Simulation summary

wurtzite ZnO, In–H complex (In(Zn)–Hᵢ), net magnetization 1 μB (q = +1), 0 μB (q = 0), metastable geometry for q = +1; HSE06 + one-dimensional multiphonon theory (remark: one charge is never the lowest (negative U); the pair isn't bound at some charges; from an extrapolated curve; near or past the s-wave limit, so it only shows fast capture; such values missed their lab check badly, and real capture can be far faster); direct non-radiative multiphonon capture cross-section for electrons at 300 K, defect initially in charge state +1: 1e-12 cm²; direct non-radiative multiphonon capture cross-section for electrons at 150 K, defect initially in charge state +1: 2e-12 cm²; direct non-radiative multiphonon capture cross-section for electrons at 450 K, defect initially in charge state +1: 6.6e-13 cm²; direct multiphonon rate coefficient for electron capture at T = 300 K into the defect with initial charge q = +1: 2.4e-05 cm³/s; activation energy of the electron capture cross-section near 300 K, charge state +1: -0.03 eV
zinc-blende GaAs (F-43m), Cu on Ga's site, net spin 1 μB at charge -1 and 0 μB at charge -2; HISS + one-dimensional multiphonon theory with HSE06 coupling (remark: from an extrapolated curve; other routes probably dominate; such values missed their lab check badly, and real capture can be far faster); hole trapping cross-section at 300 K, direct multiphonon mechanism, trap charge -2 before capture: 1.7e-19 cm²
ZnGaInO₄ (#10), W–Zn complex (W(In)–Zn(Ga)), with an ordered cation distribution, In sublattice site surrounded by 6 O at 2.19 Å on average, net spin moment 1 μB when the charge is +1 and 2 μB when it is 0, in a metastable geometry when it is +1; DD-r2SCAN + one-dimensional multiphonon theory with HSE06 coupling (remark: other routes probably dominate; such values missed their lab check badly, and real capture can be far faster); direct non-radiative multiphonon capture cross-section for electrons at 300 K, defect initially in charge state +1: 8.5e-15 cm²
tetragonal SrTiO3 (I4/mcm), Re on Ti's site, net spin 2 μB at charge +1 and 3 μB at charge 0; HISS + one-dimensional multiphonon theory with HSE06 coupling (remark: depends on the cell's size; may include a distortion of the host itself; such values missed their lab check badly, and real capture can be far faster); direct non-radiative multiphonon capture cross-section for electrons at 300 K, defect initially in charge state +1: 1.4e-14 cm²
4H-SiC, S–vacancy complex (S(C)–Vac(Si)), hk pair with h on the C sublattice and k on the Si sublattice, net magnetic moment 1 μB when the charge is -1 and 0 μB when it is -2; DD-r2SCAN + one-dimensional multiphonon theory with HSE06 coupling (remark: such values missed their lab check badly, and real capture can be far faster); direct non-radiative multiphonon capture cross-section for electrons at 300 K, defect initially in charge state -1: 2.1e-19 cm²
C (Fd-3m), B on C's site next to a vacancy of C, net spin 0 μB at charge +1 and 1 μB at charge 0; r2SCAN + one-dimensional multiphonon theory with HSE06 coupling (remark: other routes probably dominate; such values missed their lab check badly, and real capture can be far faster); hole trapping cross-section at 300 K, direct multiphonon mechanism, trap charge 0 before capture: 7.8e-17 cm²
bixbyite Y₂O₃, vanadium substituting for Y, 6-fold O-coordinated Y site, mean distance 2.28 Å, total magnetic moment 0 μB for q = +2 and 1 μB for q = +1; HSE06 + one-dimensional multiphonon theory (remark: the host also self-traps holes; such values missed their lab check badly, and real capture can be far faster); hole trapping cross-section at 300 K, direct multiphonon mechanism, trap charge +1 before capture: 7.8e-21 cm²; hole trapping cross-section at 150 K, direct multiphonon mechanism, trap charge +1 before capture: 2.4e-22 cm²; hole trapping cross-section at 450 K, direct multiphonon mechanism, trap charge +1 before capture: 5.1e-20 cm²; direct multiphonon rate coefficient for hole capture at T = 300 K into the defect with initial charge q = +1: 5.4e-14 cm³/s; activation energy of the hole capture cross section near 300 K for charge state +1: 0.13 eV
w-AlN, Sc–H complex (Sc(Al)–Hᵢ), μ_tot(q = 0) = 1 μB, μ_tot(q = -1) = 0 μB; HSE06 + one-dimensional multiphonon theory (remark: one charge is never the lowest (negative U); other routes probably dominate; such values missed their lab check badly, and real capture can be far faster); hole trapping cross-section at 300 K, direct multiphonon mechanism, trap charge -1 before capture: 1.2e-17 cm²; hole trapping cross-section at 150 K, direct multiphonon mechanism, trap charge -1 before capture: 1.8e-17 cm²; hole trapping cross-section at 450 K, direct multiphonon mechanism, trap charge -1 before capture: 1.3e-17 cm²; direct multiphonon rate coefficient for hole capture at T = 300 K into the defect with initial charge q = -1: 1.1e-10 cm³/s; activation energy of the hole capture cross section near 300 K for charge state -1: 0.00 eV